DFT results

At the r2SCAN+rVV10 level, Al_5 on hydroxylated monoclinic HfO2(-111), terminal OH density 2.3 nm⁻², bridging OH density 2.3 nm⁻² (lowest-energy structure found, unreacted with the surface) (remark: this method missed its lab check; rests on an intact structure that is metastable against reacting with the surface) shows a fragmentation energy into adsorbed clusters of 3 and 2 atoms of 1.44 eV.